DFT results

[HSE06 ΔSCF on r²SCAN+rVV10 geometries] α-cristobalite SiO2(101) with 4.9 single silanols per nm², C atom (in a molecule with no bond to the surface; bonded to H and 2 C; one of 3 alike) of intact adsorbed pyridine, coverage 0.61 per nm² (remark: its lab check passed, but had no case like this): C 1s BE (vs. E_vac of the adsorbate-free surface, one-point calibration to experiment) = 290.82 eV
[HSE06 on r²SCAN geometries] non-crystalline In–Ga–Zn oxide with [In]:[Ga]:[Zn] = 1:1:2, O atom (bonded to 1 In, 1 Ga and 1 Zn; 3.05 Å from the defect) at an O vacancy (charge 0; the missing O was bonded to 2 Ga and 1 Zn; nearest metals Ga at 1.6 Å, Ga at 1.6 Å, Zn at 2.4 Å, Zn at 3.2 Å and Zn at 3.6 Å) (remark: such values missed their lab check; a learned potential made the glass): ¹⁷O QCC (C_Q) = 5.44 MHz
[DFT-PBEsol] O on N's site in a stack of monoclinic HfO2(010) between TiN(001) electrodes with 3.7 more O per nm², depth in electrode 4.2 Å (from interface 1), coordination 6 Ti, sheet density 9.4×10¹³ cm⁻² (remark: one site in one model): oxygen Bader charge = -1.41 e
[DFT (r2SCAN)] interstitial H in non-crystalline InGaZnO4, q = +1, hydroxyl with O–Ga = 1.90 Å and O–In = 2.29 Å, next O at 1.74 Å from H (remark: a learned potential made the glass; this method's wavenumbers just missed their lab check): harmonic ν(O-H) = 3320 cm⁻¹, oxygen–hydrogen bond length = 0.985 angstrom, Bader charge on H = 0.61 e
[HSE06//r²SCAN+rVV10] hydroxylated α-Al2O3(0001) with 15.3 bridging OH/nm², after adsorption of 5.8 HCl/nm², removal of one surface atom as AlCl3(g), surface unit cell of 1.37 nm² (remark: not checked against measurements; an upper bound): removal energy at the easiest site found, with any ligands taken from the surface = 2.88 eV
[binary-encounter-Bethe (BEB) theory on Hartree-Fock orbitals with an ωB97M-V threshold] gaseous SeMe(SiH3), name: methyl(silyl)selenium (remark: not checked against measurements): maximum total electron-impact ionization cross section = 11.6 Å², electron energy at the ionization cross section maximum = 62 eV
[transition-state theory on optB88-vdW//r²SCAN+rVV10] m-ZrO2(-111) hydroxylated with 4.5 bridging OH nm⁻², reaction Mo(NMe2)4 → Mo(NMe2)3* + NMe2* (with further changes of bonds; Mo(NMe2)4 = tetrakis(dimethylamido)molybdenum), lateral cell area 1.33 nm², under 10 Pa of gas (remark: r2SCAN+rVV10 missed its lab check on sticking probabilities; a lower path may exist; includes a rearrangement of the surface; its electronic state is in doubt; with estimated vibrations): common logarithm of the forward reaction rate coefficient (per second, from the adsorbed state) at 250 °C = 2.0
[r²SCAN+rVV10] hydroxylated (-111) surface of monoclinic HfO2 with 2.3 terminal OH/nm² and 2.3 bridging OH/nm², band of the O-H stretch of hydrogen-bonded OH bonded to two Hf (one mode per cell) at the reacting site after the step O-H* + O-HfCl3* → (O)2HfCl2* + HCl (earlier: HfCl4 binds at O-H and loses Cl as HCl), 1.3 nm² supercell (remark: the product may have lower forms): mean bond distance of the stretching bonds = 0.997 angstrom, Cartesian spring constant between the bonded atoms along the internuclear axis = 34.3 eV/Å², hydrogen-bonding distance r(H···O) = 1.74 angstrom